Computed values

TiV₂AuN (P4/mmm, no. 123) by DFT (r2SCAN) -> main component V_zz of the EFG tensor at Au 1.73 ×10²¹ V/m², (V_xx − V_yy)/V_zz at the Au site 0.22, absolute value of eQV_zz/h at the gold nucleus 22.8 MHz, frequency of the uppermost Au NQR line 11.5 MHz
La2Y3N4 (C2/m) by DFT (r2SCAN) -> main component V_zz of the EFG tensor at La -12.1 ×10²¹ V/m², (V_xx − V_yy)/V_zz at the La site 0.23, frequency of the uppermost La NQR line 12.8 MHz
PtGa₃ (Cmcm, no. 63) by DFT (r2SCAN) -> main component V_zz of the EFG tensor at Pt 12.1 ×10²¹ V/m², (V_xx − V_yy)/V_zz at the Pt site 0.20
SrIrInGa (R3m, no. 160) by DFT (r2SCAN) -> main component V_zz of the EFG tensor at Ir 22.2 ×10²¹ V/m², (V_xx − V_yy)/V_zz at the Ir site 0.00
ZrNiIr₂ (P4/mmm, no. 123) by DFT (r2SCAN) -> main component V_zz of the EFG tensor at Ir 13.0 ×10²¹ V/m², (V_xx − V_yy)/V_zz at the Ir site 0.30, absolute value of eQV_zz/h at the iridium nucleus 257 MHz, frequency of the uppermost Ir NQR line 131 MHz
Ba₂PtIn (Cm, no. 8) by r2SCAN+rVV10 -> main component V_zz of the EFG tensor at Pt 28.2 ×10²¹ V/m², (V_xx − V_yy)/V_zz at the Pt site 0.81
BaSr₂CaPd (P4/mmm, no. 123) by DFT (r2SCAN) -> main component V_zz of the EFG tensor at Ba 0.69 ×10²¹ V/m², (V_xx − V_yy)/V_zz at the Ba site 0.00, absolute value of eQV_zz/h at the barium nucleus 3.91 MHz, frequency of the uppermost Ba NQR line 1.96 MHz, (V_xx − V_yy)/V_zz at the Sr site 0.09
CaIr₂Al₅ (Immm, no. 71) by DFT (r2SCAN) -> main component V_zz of the EFG tensor at Ir 16.8 ×10²¹ V/m², (V_xx − V_yy)/V_zz at the Ir site 0.29
TaFeNiIr (Pmmm, no. 47) by DFT (r2SCAN) -> main component V_zz of the EFG tensor at Ir 6.00 ×10²¹ V/m², (V_xx − V_yy)/V_zz at the Ir site 0.56
Ba2Pd3AuGa4 (P-4m2) by DFT (r2SCAN) -> main component V_zz of the EFG tensor at Au 20.8 ×10²¹ V/m², (V_xx − V_yy)/V_zz at the Au site 0.00
PtAu2Zn8 (C2/m) by DFT (r2SCAN) -> main component V_zz of the EFG tensor at Pt -7.84 ×10²¹ V/m², (V_xx − V_yy)/V_zz at the Pt site 0.83, main component V_zz of the EFG tensor at Au 20.7 ×10²¹ V/m², (V_xx − V_yy)/V_zz at the Au site 0.27, absolute value of eQV_zz/h at the gold nucleus 274 MHz, frequency of the uppermost Au NQR line 139 MHz
Eu₃Au (Pnma, no. 62) by DFT (r2SCAN) -> main component V_zz of the EFG tensor at Au 15.3 ×10²¹ V/m², (V_xx − V_yy)/V_zz at the Au site 0.04, absolute value of eQV_zz/h at the gold nucleus 202 MHz, frequency of the uppermost Au NQR line 101 MHz
Pr₂AuP₃ (Pnma, no. 62) by DFT (r2SCAN) -> main component V_zz of the EFG tensor at Au 36.8 ×10²¹ V/m², (V_xx − V_yy)/V_zz at the Au site 0.32, absolute value of eQV_zz/h at the gold nucleus 486 MHz, frequency of the uppermost Au NQR line 247 MHz
K₃Hg₂Cl₇ (I4/mmm, no. 139) by r2SCAN+rVV10 -> main component V_zz of the EFG tensor at Hg -8.60 ×10²¹ V/m², (V_xx − V_yy)/V_zz at the Hg site 0.00, absolute value of eQV_zz/h at the mercury nucleus 80.4 MHz, frequency of the uppermost Hg NQR line 40.2 MHz
Cs₃AuHF (P2₁/m, no. 11) by r2SCAN+rVV10 -> main component V_zz of the EFG tensor at Au 1.23 ×10²¹ V/m², (V_xx − V_yy)/V_zz at the Au site 0.23, absolute value of eQV_zz/h at the gold nucleus 16.3 MHz, frequency of the uppermost Au NQR line 8.23 MHz
Mg8Ir2Ag (C2/m) by DFT (r2SCAN) -> main component V_zz of the EFG tensor at Ir -4.87 ×10²¹ V/m², (V_xx − V_yy)/V_zz at the Ir site 0.11, absolute value of eQV_zz/h at the iridium nucleus 96.1 MHz, frequency of the uppermost Ir NQR line 48.1 MHz
NiPtGe₂ (Pmn2₁, no. 31) by DFT (r2SCAN) -> main component V_zz of the EFG tensor at Pt 8.47 ×10²¹ V/m², (V_xx − V_yy)/V_zz at the Pt site 0.62
Pd₆AuAs (C2/m, no. 12) by DFT (r2SCAN) -> main component V_zz of the EFG tensor at Au -6.13 ×10²¹ V/m², (V_xx − V_yy)/V_zz at the Au site 0.04, absolute value of eQV_zz/h at the gold nucleus 81.1 MHz, frequency of the uppermost Au NQR line 40.6 MHz
MnNi₂AuN (P4/mmm, no. 123) by DFT (r2SCAN) -> main component V_zz of the EFG tensor at Au -4.62 ×10²¹ V/m², (V_xx − V_yy)/V_zz at the Au site 0.18, absolute value of eQV_zz/h at the gold nucleus 61.1 MHz, frequency of the uppermost Au NQR line 30.7 MHz
Ca₃Ir₃Si₈ (F4̄3m, no. 216) by DFT (r2SCAN) -> main component V_zz of the EFG tensor at Ir -5.23 ×10²¹ V/m², (V_xx − V_yy)/V_zz at the Ir site 0.36, absolute value of eQV_zz/h at the iridium nucleus 103 MHz, frequency of the uppermost Ir NQR line 52.6 MHz
Y2PtCuAl4 (Amm2) by DFT (r2SCAN) -> main component V_zz of the EFG tensor at Pt 16.0 ×10²¹ V/m², (V_xx − V_yy)/V_zz at the Pt site 0.07
SrCaCuAl (R3m, no. 160) by r2SCAN+rVV10 -> main component V_zz of the EFG tensor at Sr -0.80 ×10²¹ V/m², (V_xx − V_yy)/V_zz at the Sr site 0.00, absolute value of eQV_zz/h at the strontium nucleus 5.87 MHz, frequency of the uppermost Sr NQR line 0.978 MHz, main component V_zz of the EFG tensor at Ca 0.79 ×10²¹ V/m², (V_xx − V_yy)/V_zz at the Ca site 0.00
WFe₂Pt (I4̄m2, no. 119) by DFT (r2SCAN) -> main component V_zz of the EFG tensor at W -0.08 ×10²¹ V/m², main component V_zz of the EFG tensor at Pt -7.70 ×10²¹ V/m², (V_xx − V_yy)/V_zz at the Pt site 0.00
Zr₃PtAl₃Si₂ (P6̄2m, no. 189) by DFT (r2SCAN) -> main component V_zz of the EFG tensor at Pt -3.47 ×10²¹ V/m², (V_xx − V_yy)/V_zz at the Pt site 0.00